{"formula": "NaAgS", "sg": "F-43m, no. 216", "xc": "DFT (r2SCAN)", "calculated density [g/cm^3]": 4.399, "mean nearest-neighbour distance [angstrom]": 2.713, "a-axis lattice constant [angstrom]": 6.266, "mean distance between the silver site and the 4 closest atoms [angstrom]": 2.713}
{"formula": "OsCuAl", "sg": "P4/nmm", "xc": "DFT (r2SCAN)", "calculated density [g/cm^3]": 11.84, "mean nearest-neighbour distance [angstrom]": 2.551, "a-axis lattice constant [angstrom]": 2.807, "unit cell dimension c [angstrom]": 9.996, "mean distance between the osmium site and the 14 closest atoms [angstrom]": 2.811}
{"formula": "CaSc2Au3", "sg": "P4/mmm", "xc": "DFT (r2SCAN)", "calculated density [g/cm^3]": 9.655, "mean nearest-neighbour distance [angstrom]": 2.922, "a-axis lattice constant [angstrom]": 3.445, "unit cell dimension c [angstrom]": 10.45, "mean distance between the scandium site and the 8 closest atoms [angstrom]": 2.903}
{"formula": "Sn3NiN", "sg": "Cmcm, no. 63", "xc": "DFT (r2SCAN)", "calculated density [g/cm^3]": 8.232, "mean nearest-neighbour distance [angstrom]": 2.430, "a-axis lattice constant [angstrom]": 3.321, "unit-cell edge length b [angstrom]": 12.04, "unit cell dimension c [angstrom]": 8.654, "mean distance between the tin site and the 2 closest atoms [angstrom]": 2.421}